Calculated properties

At the r2SCAN ΔSCF on r2SCAN+rVV10 geometries level, an O atom (bonded to H and C; donating an H bond to S) of intact adsorbed acetic acid on bare zinc-blende ZnS(110) (surface coverage 0.82 nm⁻²) (remark: its lab check passed, but had no case like this) shows a core-level O 1s binding energy (from the vacuum level of the adsorbate-free surface, calibrated to one measured line) of 539.41 eV.

According to HSE06 ΔSCF on r2SCAN+rVV10 geometries, a surface O atom (bonded to H and Si, and to Mg of the adsorbate; level with the adsorbate-free surface's top heavy atom) beside the adsorbed product of the step O-Mg(EtCp)* + O3 → O-Mg(EtCpO3)* (earlier: Mg(EtCp)2 binds at O-H and loses EtCp as EtCpH) on hydroxylated α-cristobalite SiO2(101) (single silanols, 4.9 OH/nm²) (surface coverage 0.61 nm⁻²) (remark: its lab check passed, but had no case like this; the product may have lower forms) has a core-level O 1s binding energy (from the vacuum level of the adsorbate-free surface, calibrated to one measured line) of 539.77 eV and a core-level O 1s binding-energy shift (relative to the substrate's own line) of 1.82 eV.

According to HSE06 ΔSCF on r2SCAN+rVV10 geometries, a surface O atom (bonded to 4 La; 1.1 Å below the adsorbate-free surface's top heavy atom) beside reacted SiH2I2 (split into H2ISi (on La and O) and I (on La)) on bare (0001)-oriented slab of hexagonal La2O3 (surface coverage 0.83 nm⁻²) (remark: its lab check passed, but had no case like this; other products may be lower; a little less sure, as it converged slowly) has a core-level O 1s binding energy (from the vacuum level of the adsorbate-free surface, calibrated to one measured line) of 532.80 eV.

At the r2SCAN ΔSCF on r2SCAN+rVV10 geometries level, an O atom (bonded to H and C; donating an H bond to F) of intact adsorbed HCOOH on wurtzite ZnO(10-10) face after fluorination to 11.9 F atoms per nm² (surface coverage 0.75 nm⁻²) (remark: its lab check passed, but had no case like this; the surface is metastable, as it has a lower form; at best metastable, as a reacted form is lower) shows a core-level O 1s binding energy (from the vacuum level of the adsorbate-free surface, calibrated to one measured line) of 540.46 eV, a core-level O 1s binding-energy shift (relative to the substrate's own line) of 3.29 eV, an initial-state part of the O 1s shift (relative to the substrate's own line) of 1.12 eV and a final-state (screening) part of the O 1s shift (relative to the substrate's own line) of 2.17 eV.

According to RPBE ΔSCF on r2SCAN+rVV10 geometries, an O atom (in C5MoO5; bonded to C; one of 3 alike) of the adsorbed product of the step Mo(CO)6 → Mo(CO)5* + CO* on clean (0001) surface of cobalt (surface coverage 1.19 nm⁻²) (remark: its lab check passed, but had no case like this; the product may have lower forms) has a core-level O 1s binding energy (from the Fermi level, calibrated to one measured line) of 532.28 eV.

At the r2SCAN ΔSCF on r2SCAN+rVV10 geometries level, an O atom (in OH; bonded to H, and to As of the surface; donating an H bond to O) of reacted H2O2 (split into OH (on As) and OH (on Ga)) on bare In0.5Ga0.5As(110) surface (surface coverage 0.69 nm⁻²) (remark: its lab check passed, but had no case like this; the alloy is an ordered stand-in; other products may be lower) shows a core-level O 1s binding energy (from the vacuum level of the adsorbate-free surface, calibrated to one measured line) of 535.63 eV.

According to LAK ΔSCF on r2SCAN geometries, an O atom (bonded to 4 Hf at 2.12 to 2.21 Å; 2.6 Å from the defect's centre; 4.2 Å into the monoclinic HfO2(010) from the electrode's outer plane) at N on O's site (4.5 Å into the monoclinic HfO2(010) from the electrode's outer plane) in a stack of monoclinic-phase HfO2(010) capacitor with Mo(110) electrodes and 5.6 excess O atoms per nm² (remark: atoms' shifts narrowly missed their lab check; one small model of the interface; the oxide's binding energies are probably too high) has a core-level O 1s binding energy (from the Fermi level, calibrated to one measured line) of 531.11 eV.

According to HSE06 ΔSCF on r2SCAN+rVV10 geometries, a surface O atom (bonded to H and 3 Al; donating an H bond to S; 0.1 Å above the adsorbate-free surface's top heavy atom) beside reacted EtSH (split into C2H5S (on Al) and H (on O)) on clean (1-102) face of Al2O3 in the alpha phase (surface coverage 0.82 nm⁻²) (remark: its lab check passed, but had no case like this; other products may be lower) has a core-level O 1s binding energy (from the vacuum level of the adsorbate-free surface, calibrated to one measured line) of 537.31 eV and a core-level O 1s binding-energy shift (relative to the substrate's own line) of 1.41 eV.

According to r2SCAN ΔSCF on r2SCAN+rVV10 geometries, a surface O atom (bonded to H and Al, and to Si of the adsorbate; donating an H bond to O; level with the adsorbate-free surface's top heavy atom; one of 2 alike) beside intact adsorbed SiCl4 on AlN(10-10), with one OH on each top Al and one H on each top N (coverage 1.08 per nm²) (remark: its lab check passed, but had no case like this; the surface is metastable, as it has a lower form; at best metastable, as a reacted form is lower) has a core-level O 1s binding energy (from the vacuum level of the adsorbate-free surface, calibrated to one measured line) of 537.65 eV.

According to LAK ΔSCF on r2SCAN geometries, an added O atom (bonded to 1 Al at 1.82 Å and 2 Hf at 2.00 to 2.13 Å; 1.8 Å into the amorphous HfO2 from the electrode's outer plane) at interstitial O (1.8 Å into the amorphous HfO2 from the electrode's outer plane) in a stack of HfO2 (amorphous) contacted on both sides by Ti3AlC(001) (remark: atoms' shifts narrowly missed their lab check; one small model of the interface; the stack's own moments are left out; the oxide's binding energies are probably too high) has a core-level O 1s binding energy (from the Fermi level, calibrated to one measured line) of 530.96 eV.

At the HSE06 ΔSCF on r2SCAN+rVV10 geometries level, a surface O atom (bonded to H and Zr, and to Si of the adsorbate; 0.9 Å above the adsorbate-free surface's top heavy atom) beside intact adsorbed Si(nPr)Cl3 on hydroxylated monoclinic ZrO2(-111), with 4.5 bridging OH per nm² (coverage 0.75 per nm²) (remark: its lab check passed, but had no case like this; partly dissociated, with a bond stretched by over 18%; at best metastable, as a reacted form is lower; a bond of the surface opens) shows a core-level O 1s binding energy (from the vacuum level of the adsorbate-free surface, calibrated to one measured line) of 537.20 eV and a core-level O 1s binding-energy shift (relative to the substrate's own line) of 2.56 eV.

According to PBEsol ΔSCF on r2SCAN+rVV10 geometries, an O atom (bonded to C and Si; one of 3 alike) of intact adsorbed (3-aminopropyl)triethoxysilane on clean (111) surface of copper (surface coverage 0.67 nm⁻²) (remark: its lab check passed, but had no case like this; the hole is probably overscreened in this small cell) has a core-level O 1s binding energy (from the Fermi level, calibrated to one measured line) of 532.22 eV.

At the r2SCAN ΔSCF on r2SCAN+rVV10 geometries level, an O atom (in CH3O3S; bonded to S, and to Ti of the surface; one of 2 alike) of the adsorbed product of the step OH* + MeSO3H → O3SMe* + H2O on hydroxylated anatase TiO2(001), with 4.7 terminal OH per nm² (coverage 0.78 per nm²) (remark: its lab check passed, but had no case like this; the real surface's full reconstruction is left out; the product may have lower forms) shows a core-level O 1s binding energy (from the vacuum level of the adsorbate-free surface, calibrated to one measured line) of 537.84 eV, a core-level O 1s binding-energy shift (relative to the substrate's own line) of 2.19 eV, an initial-state part of the O 1s shift (relative to the substrate's own line) of 0.72 eV and a final-state (screening) part of the O 1s shift (relative to the substrate's own line) of 1.47 eV.

At the r2SCAN ΔSCF on r2SCAN+rVV10 geometries level, an O atom (bonded to C, and to Hf of the surface; accepting an H bond from O) of intact adsorbed acetylacetone (enol) on aminated monoclinic HfO2(001), with 3.8 bridging NH2 and 3.8 bridging OH per nm² (coverage 0.95 per nm²) (remark: its lab check passed, but had no case like this; the surface is metastable, as it has a lower form; at best metastable, as a reacted form is lower) shows a core-level O 1s binding energy (from the vacuum level of the adsorbate-free surface, calibrated to one measured line) of 536.86 eV, a core-level O 1s binding-energy shift (relative to the substrate's own line) of 2.15 eV, an initial-state part of the O 1s shift (relative to the substrate's own line) of 1.41 eV and a final-state (screening) part of the O 1s shift (relative to the substrate's own line) of 0.74 eV.

At the PBEsol ΔSCF on r2SCAN+rVV10 geometries level, an O atom (in CO; bonded to C) of the adsorbed product of the step W(CO)6 → W(CO)5* + CO* on clean (111) surface of aluminum (surface coverage 0.91 nm⁻²) (remark: its lab check passed, but had no case like this; the product may have lower forms) shows a core-level O 1s binding energy (from the Fermi level, calibrated to one measured line) of 532.65 eV.

According to RPBE ΔSCF on r2SCAN+rVV10 geometries, a surface O atom (bonded to 3 W, and to Ti of the adsorbate; 0.3 Å above the adsorbate-free surface's top heavy atom; one of 2 alike) beside the adsorbed product of the step TiCl4 → TiCl3* + Cl* on W(110), with half a layer of O in threefold hollows (2×1) (coverage 0.88 per nm²) (remark: its lab check passed, but had no case like this; the product may have lower forms) has a core-level O 1s binding energy (from the Fermi level, calibrated to one measured line) of 531.16 eV.

At the r2SCAN ΔSCF on r2SCAN+rVV10 geometries level, a surface O atom (bonded to 2 Ga, and to Si of the adsorbate; 0.2 Å above the adsorbate-free surface's top heavy atom) beside reacted SiMe3Cl (split into C3H9Si (on O) and Cl (on Ga)) on bare β-Ga2O3(010) (coverage 0.73 per nm²) (remark: its lab check passed, but had no case like this; the surface is metastable, as it has a lower form; other products may be lower) shows a core-level O 1s binding energy (from the vacuum level of the adsorbate-free surface, calibrated to one measured line) of 537.48 eV, a core-level O 1s binding-energy shift (relative to the substrate's own line) of 1.14 eV, an initial-state part of the O 1s shift (relative to the substrate's own line) of 0.96 eV and a final-state (screening) part of the O 1s shift (relative to the substrate's own line) of 0.18 eV.

According to r2SCAN ΔSCF on r2SCAN+rVV10 geometries, an O atom (bonded to C and Al, and to Si of the surface) of intact adsorbed AlMe2(OiPr) on bare (010) surface of NiSi (space group Pnma, b < a and b < c) (surface coverage 0.44 nm⁻²) (remark: its lab check passed, but had no case like this; the thin slab distorts; the surface is metastable, as it has a lower form; at best metastable, as a reacted form is lower) has a core-level O 1s binding energy (from the Fermi level, calibrated to one measured line) of 532.59 eV.

According to r2SCAN ΔSCF on r2SCAN+rVV10 geometries, a surface O atom (bonded to Ir, and to Ti of the adsorbate; 0.7 Å above the adsorbate-free surface's top heavy atom) beside intact adsorbed Ti(OMe)4 on Ir(111) with one fcc-bound O atom per four top-layer Ir atoms (2×2 periodicity) (surface coverage 0.98 nm⁻²) (remark: its lab check passed, but had no case like this; a bond of the surface opens) has a core-level O 1s binding energy (from the Fermi level, calibrated to one measured line) of 529.33 eV.

At the PBEsol ΔSCF on r2SCAN+rVV10 geometries level, a surface O atom (bonded to Ta, and to Hf of the adsorbate; level with the adsorbate-free surface's top heavy atom) beside the adsorbed product of the step O-H* + O-Hf(NEtMe)3* → (O)2Hf(NEtMe)2* + HNEtMe (earlier: Hf(NEtMe)4 binds at O-H and loses NEtMe as HNEtMe) on a-Ta2O5 (4.7 OH/nm²) (surface coverage 0.79 nm⁻²) (remark: its lab check passed, but had no case like this; one small patch, and a learned potential made the glass; the surface is metastable, as it has a lower form; the product may have lower forms) shows a core-level O 1s binding energy (from the vacuum level of the adsorbate-free surface, calibrated to one measured line) of 534.81 eV and a core-level O 1s binding-energy shift (relative to the substrate's own line) of -0.53 eV.

At the PBEsol ΔSCF on r2SCAN+rVV10 geometries level, a surface O atom (bonded to 3 Cu, and to Si of the adsorbate; 0.1 Å above the adsorbate-free surface's top heavy atom) beside reacted Si(nPr)Cl3 (split into C3H7Cl2Si (on Cu and O) and Cl (on Cu)) on bare Cu2O(111) surface (surface coverage 0.81 nm⁻²) (remark: its lab check passed, but had no case like this; another termination may be more stable; the surface is metastable, as it has a lower form; includes a rearrangement of the slab; other products may be lower) shows a core-level O 1s binding energy (from the vacuum level of the adsorbate-free surface, calibrated to one measured line) of 537.25 eV and a core-level O 1s binding-energy shift (relative to the substrate's own line) of 1.24 eV.

At the PBEsol ΔSCF on r2SCAN+rVV10 geometries level, an O atom (in C5MoO5; bonded to C, and to Si of the surface; O-C 1.35 Å, O-surface Si 1.66 Å) of reacted Mo(CO)6 (split into C5MoO5 (on N and Si) and CO (on N and Si)) on pristine (0001) facet of β-phase Si3N4 (surface coverage 0.67 nm⁻²) (remark: its lab check passed, but had no case like this; the surface is metastable, as it has a lower form; other products may be lower) shows a core-level O 1s binding energy (from the vacuum level of the adsorbate-free surface, calibrated to one measured line) of 538.29 eV.

At the PBEsol ΔSCF on r2SCAN geometries level, an added O atom (bonded to 2 Al at 1.86 to 1.91 Å and 1 Ti at 1.97 Å; 1.9 Å into the amorphous Al2O3 from the electrode's outer plane) at interstitial O (1.9 Å into the amorphous Al2O3 from the electrode's outer plane) in a stack of Al2O3 (amorphous) contacted on both sides by TiN(001) (remark: atoms' shifts narrowly missed their lab check; one small model of the interface; the stack has a lower, rebuilt form; includes a wider rearrangement of the stack; the oxide's binding energies are probably too high) shows a core-level O 1s binding energy (from the Fermi level, calibrated to one measured line) of 530.60 eV.

According to r2SCAN ΔSCF on r2SCAN+rVV10 geometries, a surface O atom (bonded to 3 Ti, and to In of the adsorbate; level with the adsorbate-free surface's top heavy atom; one of 2 alike) beside the adsorbed product of the step O-H* + InMe3 → O-InMe2* + CH4 on (111)-oriented TiN with O on every N site of the next growth layer and H attached to one of every three such O atoms (surface coverage 1.08 nm⁻²) (remark: its lab check passed, but had no case like this; an idealized termination; the product may have lower forms) has a core-level O 1s binding energy (from the Fermi level, calibrated to one measured line) of 530.56 eV.

At the r2SCAN ΔSCF on r2SCAN+rVV10 geometries level, an O atom (bonded to C; one of 3 alike) of intact adsorbed Co(CO)3(NO) on clean (111) surface of rhodium (surface coverage 1.01 nm⁻²) (remark: its lab check passed, but had no case like this; at best metastable, as a reacted form is lower) shows a core-level O 1s binding energy (from the Fermi level, calibrated to one measured line) of 531.28 eV.

At the r2SCAN ΔSCF on r2SCAN+rVV10 geometries level, an O atom (in CHO2; bonded to C; accepting an H bond from O) of the adsorbed product of the step OH* + HCOOH → O2CH* + H2O on hydroxylated rutile SnO2(110) (OH_t 4.7 nm⁻², OH_br 4.7 nm⁻²) (surface coverage 0.78 nm⁻²) (remark: its lab check passed, but had no case like this; the product may have lower forms) shows a core-level O 1s binding energy (from the vacuum level of the adsorbate-free surface, calibrated to one measured line) of 537.30 eV, a core-level O 1s binding-energy shift (relative to the substrate's own line) of 1.30 eV, an initial-state part of the O 1s shift (relative to the substrate's own line) of -0.12 eV and a final-state (screening) part of the O 1s shift (relative to the substrate's own line) of 1.42 eV.

According to r2SCAN ΔSCF, an added O atom (bonded to 2 Zr at 2.04 to 2.06 Å and 1 W at 2.07 Å; 1.9 Å into the orthorhombic Hf0.5Zr0.5O2 from the electrode's outer plane that the polarization points towards) at interstitial O (1.9 Å into the orthorhombic Hf0.5Zr0.5O2 from the electrode's outer plane that the polarization points towards) in a stack of W(001)/Hf0.5Zr0.5O2 (orthorhombic)/W(001) + 6.0 O/nm² (remark: atoms' shifts narrowly missed their lab check; one small model of the interface; the stack has a lower, rebuilt form; includes a wider rearrangement of the stack; the oxide's binding energies are probably too high) has a core-level O 1s binding energy (from the Fermi level, calibrated to one measured line) of 530.14 eV.

According to PBEsol ΔSCF on r2SCAN+rVV10 geometries, a surface O atom (bonded to H and 3 Mg, and to Hf of the adsorbate; donating 2 H bonds to O; 0.4 Å above the adsorbate-free surface's top heavy atom) beside intact adsorbed Hf(NMe2)4 on (111) facet of MgO, hydroxylated to 13.1 bridging OH per nm² (surface coverage 1.09 nm⁻²) (remark: its lab check passed, but had no case like this) has a core-level O 1s binding energy (from the vacuum level of the adsorbate-free surface, calibrated to one measured line) of 533.95 eV and a core-level O 1s binding-energy shift (relative to the substrate's own line) of 1.58 eV.